First-principles data

r2SCAN+D3(BJ) predicts that Zr3S4Se2 [P3m1] (remark: without LO-TO splitting) has a highest-frequency Γ mode without LO–TO splitting of 341 cm⁻¹. PBEsol gives ordered Mg0.75Zn0.25O [P-6m2] (remark: without LO-TO splitting) a highest-frequency Γ mode without LO–TO splitting of 573 cm⁻¹.